Formula & Symmetry & Theory & Remark & Result \\
\hline
chromium arsenide & #194 & r2SCAN & - & volume-normalised absorption cross-section of a small spherical particle in water over 400–700 nm 10 μm²/μm³; volume-normalised absorption cross-section of a small spherical particle in water over 700–1350 nm 6.4 μm²/μm³ \\
Ti$_3$GeC & #63 & r2SCAN & metallic, and in good metals electrons carry most of the heat & electronic thermal conductivity at room temperature from the Wiedemann–Franz law (PBEsol) 28 W m-1 K-1; Pugh's ratio B/G 1.58; longitudinal wave speed c$_L$ 7.50 km/s; shear-wave speed c$_s$ 4.39 km/s; mean acoustic wave velocity 4.87 km/s; T$_D$ 604 K; minimal lattice thermal conductivity (k$_{min}$) 1.6 W m-1 K-1 \\
CuAs$_2$O$_6$ & #12 & r2SCAN+U & - & EFG tensor eigenvalue V$_{zz}$ for Cu 25.9 ×10²¹ V/m²; (V$_{xx}$ − V$_{yy}$)/V$_{zz}$ at the Cu site 0.09; abs(C$_Q$) for Cu 138 MHz; position of the highest-frequency peak in the copper NQR spectrum 68.9 MHz; EFG tensor eigenvalue V$_{zz}$ for As -3.08 ×10²¹ V/m²; (V$_{xx}$ − V$_{yy}$)/V$_{zz}$ at the As site 0.62 \\
TaSb$_3$O$_8$ & #1 & r2SCAN shifted to the HSE06 gap & - & refractive index along the a axis at 589 nm 2.20; principal refractive index at 589 nm (axis inclined 3° to c) 2.28; refractive index at 589 nm nearly normal to the ac plane 2.32 \\
CaCF & #12 & r2SCAN & - & effective mass of electrons at an angle of 11° to the crystallographic a axis 0.47 m_0; electron effective mass along b 0.61 m_0; m$_e$* at 11° from the ab-plane normal 1.6 m_0 \\
SrH$_4$P$_2$O$_6$ & #2 & r2SCAN+rVV10 & - & second-order elastic constant C$_{44}$ 16.0 GPa; second-order elastic constant C$_{55}$ 22.7 GPa; second-order elastic constant C$_{66}$ 31.4 GPa; second-order elastic constant C$_{14}$ 0.4 GPa; second-order elastic constant C$_{15}$ 0.2 GPa; second-order elastic constant C$_{16}$ -1.3 GPa \\
Cr$_3$N$_2$ & #139 & r2SCAN & - & ε$_2$^inter(3 eV) 13; ε$_2$^inter(5 eV) 9.4 \\
Au$_2$Sr$_2$SbAs & #187 & r2SCAN+rVV10 & - & EFG tensor eigenvalue V$_{zz}$ for Sr 0.10 ×10²¹ V/m²; (V$_{xx}$ − V$_{yy}$)/V$_{zz}$ at the Sr site 0.00; abs(C$_Q$) for Sr 0.724 MHz; position of the highest-frequency peak in the strontium NQR spectrum 0.121 MHz; EFG tensor eigenvalue V$_{zz}$ for Sb -18.0 ×10²¹ V/m²; (V$_{xx}$ − V$_{yy}$)/V$_{zz}$ at the Sb site 0.00 \\